Formula, Space group, System, Theory, Remark, Result, observed
potassium copper oxide K7CuO4, "Imm2, orthorhombic", -, GGA-PBEsol, -, density of electronic states g(E) within roughly 0.4 eV on either side of the Fermi level 0.393 states/eV per atom, -
LiNbO3-type MgTiO3, R3c, +1.5% uniaxial strain along [1-100], HSE06+BSE, -, binding energy of the lowest Q = 0 exciton 0.902 eV; lowest optically allowed excitonic transition energy 4.492 eV; BSE refractive index at 589 nm 2.291, "unstrained MgTiO3 (geikielite (hexagonal), R-3): refractive index 2.19 (mean index)"
Ti-Cr-Mo-Co compound Ti4CrMoCo2, "P4/mmm, tetragonal", -, r²SCAN, -, net magnetization 0.39 μB/atom, -
rubidium gold hafnium telluride Rb2Au2HfTe4, "C2/m, monoclinic", -, MS-B86bl, doubtful: it includes the strain energy of another functional's geometry, formation energy from the elements -0.67 eV per atom, -
Ru-Rh-Co-Al compound RuRh2CoAl4, "R-3m, rhombohedral", -, DFT-LDA, doubtful: it includes the strain energy of another functional's geometry, formation energy from the elements -0.88 eV per atom, -
CdGa2GeAs4, "I-42m, tetragonal", -, PET-OMat-S+D3(BJ) (machine-learned potential), without LO-TO splitting, top zone-centre optical mode 266 cm^-1, -
C12H8AuN5O3, "C2, monoclinic", -, PET-OMat-S+D3(BJ) (machine-learned potential), -, mean atomic volume 11.2 Å³/atom, -
Mg-Rh-Al compound MgRh4Al3, "Cmmm, orthorhombic", +1% biaxial strain parallel to (001), r²SCAN, -, lattice constant a 6.066 Å; cell parameter along the b axis 12.13 Å; c 2.970 Å; mass per unit volume 7.854 g/cm³; average nearest-neighbor distance 2.588 Å; d_min(Rh–first shell) 2.573 Å, -
Hf-Au-Zn compound HfAu5Zn4, "P4/mmm, tetragonal", -2% biaxial strain parallel to (001), MACE-MPA-0 (machine-learned potential), -, elastic strain energy 2.665 meV atom⁻¹; direction-averaged in-plane stress σ_ip (positive for tension) -1.198 GPa, -
Co-Ni-Pt compound CoNiPt2, "Pmmm, orthorhombic", "Pmmm-ordered, unlike-pair fraction 17%", EAM (force field), -, mean atomic volume 12.7 Å³/atom, -
Ti-Cu compound Ti2Cu3, "I4/mmm, tetragonal", shear strain of +2.25% between the [001] and [100] directions, vdW-DF-C09, -, density of electronic states g(E) within roughly 0.2 eV on either side of the Fermi level 1.012 states/eV per atom; spin polarisation near the Fermi level -0.50 %; max. atomic spin moment m_s 0.174 μB, -
CuCr4AlSe8, F-43m, +2% uniaxial strain along [110], GGA-PBEsol, -, mean atomic volume 20.0 Å³/atom, -
Ti-Ni-Al compound Ti3Ni2Al, "P4/mmm, tetragonal", -, r²SCAN, -, formation energy from the elements -0.37 eV per atom, -
V-Cr compound VCr7, "P4/mmm, tetragonal", -, PET-OMat-S (machine-learned potential), -, formation energy from the elements -0.03 eV per atom, -
platinum silicide PtSi4, "Ccce, orthorhombic", -, DFT-LDA, -, computed band gap 0.00 eV, -
C5H10N2NiO8, "P-1, triclinic", -, HSE, -, max. atomic spin moment m_s 1.764 μB, -
Cs3KPd2H4, Amm2, on the lattice of Cs3RbPd2H4, HSE12, -, computed band gap 1.93 eV, -
lead cadmium selenide PbCdSe2, "P3m1, trigonal", under an applied pressure of 8 GPa, DFT-LDA, -, computed band gap 0.45 eV, -
Sr2ZrPbO6, I4/m, -, DFT-LDA, doubtful: it includes the strain energy of another functional's geometry, formation energy from the elements -2.86 eV per atom, -
Ag-Au-Cu-In compound AgAuCu3In, "P3m1, trigonal", -, GGA-PBEsol, -, mean atomic volume 14.7 Å³/atom, -
SrCa3Po4, "Pm-3m, cubic", +1.5% biaxial strain parallel to (110), PET-MAD-S 1.6 (machine-learned potential), -, mean atomic volume 36.6 Å³/atom, -
lanthanum titanium zirconium oxide La4TiZrO10, "Amm2, orthorhombic", -, DFT-LDA, -, computed direct band gap 3.219 eV, -
barium nickel iridium silicide BaNiIrSi2, "I-4m2, tetragonal", constrained to the BaPtIrSi2 lattice, SCAN+rVV10, -, computed band gap 0.00 eV, -
gold tin antimonide Au2SnSb2, "R-3m, rhombohedral", +1.5% biaxial strain parallel to (0001), r²SCAN, -, lattice constant a 4.207 Å; c 23.76 Å; mass per unit volume 10.34 g/cm³; average nearest-neighbor distance 2.858 Å; d_min(Sb–first shell) 2.864 Å; distance from antimony to the furthest atom in its first coordination sphere 3.076 Å, -